We ran ωB97X-D3(BJ) on gaseous N2 (name: nitrogen) and found that its Hirshfeld charge on each N atom is 0.00 e.